Crystal  Space group  System  Method  Remark  Formation energy per atom [eV/atom]  lab value
monoclinic BaHf₂O₆Pb  Pm  -  PBEsol  -  -3.07  -
trigonal Ge₂SnTe₃  P3m1  -  r2SCAN  -  -0.10  -
defect chalcopyrite Ga₂HgS₄  I4̄  -  AM05  doubtful: it includes the strain energy of another functional's geometry  -0.52  -
hexagonal N₃Nb₂Ta  P6̄m2  -  PET-OMAD-S (machine-learned potential)  -  -1.35  -
rock-salt ZrN  Fm-3m  -  PBE  -  -1.99  formation enthalpy = -364.91 kJ/mol, or -1.891 eV/atom (298 K)
trigonal CoNiRuSi₆  P3m1  -  PBE  doubtful: it includes the strain energy of another functional's geometry  -0.36  -
Se₄SnZr  -  two-dimensional (2D) nanosheet  SevenNet-l3i5 (machine-learned potential)  -  -0.84  -
rhombohedral AlB₂In₂P₅  R3m  -  PBE  doubtful: it includes the strain energy of another functional's geometry  -0.01  -